First-principles data

MgNi₂In (space group #194) by PET-OMat-S (machine-learned potential) → lowest optical phonon frequency at Γ (imaginary shown as negative) 89.16 cm-1
Sn₅Se₇ (space group #12), Bi dopant on a Sn site (site 3 of 3), 6.67% Bi by DFT (LDA) → density of states within about 0.4 eV of the Fermi energy 0.329 states/eV per atom
YWN₃ (space group #63), (001) face, 6.0 Å film by DFT-r2SCAN → conduction band minimum below the vacuum level 4.05 eV
CoPt₂Ni₉ (space group #164) by MACE-MPA-0 (machine-learned potential) → S-wave velocity of the polycrystalline material 2.885 km/s, elastic-constant Debye temperature TD 421.6 K
calcium iodide (CaI₂) (space group #166), 2D sheet, 2 layers by HSEsol → theoretical lowest direct bandgap 5.380 eV
Fe₄Co (space group #164), (0001) face, 19.2 Å film by DFT-PBEsol → density of states within about 0.2 eV of the Fermi energy 1.456 states/eV per atom
TiNiP (space group #62), (001) face, 10.3 Å film by DFT-PBEsol → E_vac − EF 3.79 eV
InSnBr₃ (space group #161), (112̄0) face, 11.9 Å film by DFT-r2SCAN (remark: doubtful: it includes the strain energy of another functional's geometry) → surface energy γ 0.09 J m-2
Cr₈Ru (space group #139) by MACE-MPA-0 (machine-learned potential) → enthalpy of formation 0.07 eV per atom
Mo₂AsS₂ (space group #2), neutral As vacancy defect, 30-atom cell, from the pure elements by DFT-PBEsol → ΔEf 1.96 eV
IrCoCuAl, (110) film, about 8 Å thick by DFT-PBEsol → density of states within about 0.2 eV of the Fermi energy 1.092 states/eV per atom, spin polarization near the Fermi level -58.84 %, maximum atom-resolved spin moment 1.477 Bohr magnetons
Rb₂LiCrI₆ (space group #164), (101̄0) face, 13.6 Å film by PET-OMat-S (machine-learned potential) → surface energy γ 0.04 J m-2
CsNdHgSe₃ (space group #63) by MS0 → maximum atom-resolved spin moment 2.623 Bohr magnetons
TiNbSi₂As₂ (space group #99), neutral Nb antisite on the Ti site, 24-atom cell by DFT-PBEsol → density of states within about 0.4 eV of the Fermi energy 0.280 states/eV per atom
ZrS (space group I41md), Bi substituting for Zr, 1 in 18 by DFT-HSE06 → theoretical maximum bandgap in the neighbourhood of the Fermi energy 0.254 eV, theoretical ε(lowest unoccupied) − ε(highest occupied) 0.000 eV [expt.: undoped ZrS (NaCl type, Fm-3m): band gap = 0 eV (a metal, no gap)]
In₃Al₂AsSb₄ (space group #5) by PET-OMAD-S+D3(BJ) (machine-learned potential) (remark: without LO-TO splitting) → top zone-centre optical mode 339 cm-1